Computed values

PBEsol gives an atomically thin sheet of ordered ZrSe1.75S0.25 (lattice parameters set to Mo4Se7S values) a work function φ of 5.4 eV.

PBE predicts that an atomically thin sheet of Mo2 Nb1 S5 Se3 W1 (biaxially strained in plane by -1%) (remark: doubtful) has a work function φ of 5.6 eV.